Computed values

ZrTa<sub>3</sub>Si<sub>8</sub> (space group Amm2) | GGA-PBEsol | DOS near E<sub>F</sub> (about ±0.4 eV): 0.415 states/eV per atom
cubic perovskite PbSnO<sub>3</sub> | MACE-MPA-0 (machine-learned potential) | formation energy: -1.50 eV atom⁻¹
hcp Mg (space group P63/mmc), -2.4% biaxial strain in the (11-20) plane, other dimensions held | EAM (force field) (remark: without LO-TO splitting) | highest optical phonon frequency at Γ: 356 cm-1; vs lab value: unstrained Mg (hcp, P63/mmc): highest zone-centre phonon 7.23 THz (290 K, Γ3+ mode, from force-constant fit to measured phonon data)
Mg<sub>2</sub>AuCu<sub>3</sub> (space group R-3m) | GGA-PBE | formation energy: -0.24 eV atom⁻¹
hexagonal La<sub>2</sub>O<sub>2</sub>S (space group P-3m1), (10-10) plane strained biaxially by +2.4% | GW (G₀W₀@PBE) | calculated direct gap E<sub>g</sub>,dir: 5.041 eV
Fe<sub>4</sub>Ni (space group R-3m) | r²SCAN | volume per atom: 11.8 Å^3/atom
FeAuNi2 (space group R-3m) | GGA-PBE | DOS near E<sub>F</sub> (about ±0.2 eV): 0.896 states/eV per atom | mean magnitude of the group velocity on the Fermi surface: 3.708 10⁵ m/s | degree of spin polarisation around E<sub>F</sub>: -63.58 % | largest atomic spin magnetic moment: 2.751 μ_B
ordered AlP<sub>0.5</sub>As<sub>0.5</sub> (space group R3m), +3% uniaxial deformation along [0001] | r²SCAN+D4 | hole conductivity effective mass (directional harmonic mean): 0.306 mₑ | strain energy: 9.016 meV atom⁻¹ | uniaxial stress σ (positive in tension): 4.503 GPa
NaMgBO<sub>3</sub> (space group C2/c), +1% uniaxial deformation along [100] | GGA-PBE | hole conductivity effective mass (directional harmonic mean): 1.578 mₑ | strain energy: 0.593 meV atom⁻¹ | uniaxial stress σ (positive in tension): 1.966 GPa
Na3SbO3 (space group I-43m), at 6 GPa | GGA-PBEsol | calculated band-gap energy: 3.05 eV
Ge<sub>2</sub>BiSb<sub>3</sub>S<sub>8</sub> (space group R3m) | DFT-LDA | formation energy: -0.46 eV atom⁻¹
Pb<sub>2</sub>ZrSnO<sub>6</sub> (space group P4mm) | MACE-MPA-0 (machine-learned potential) | formation energy: -2.06 eV atom⁻¹
TiTa (space group P-3m1) | GGA-PBEsol | formation energy: 0.16 eV atom⁻¹
BiSbSeTe2, sheet | rSCAN | calculated direct gap E<sub>g</sub>,dir: 1.230 eV
Fe2CoNi (space group P2/m), -2.4% biaxial strain in the (100) plane | EAM (force field) | strain energy: 14.77 meV atom⁻¹ | mean in-plane normal stress in the tension-positive convention: -8.990 GPa
In2GaSe2S, sheet | PW91 | ionisation energy: 6.06 eV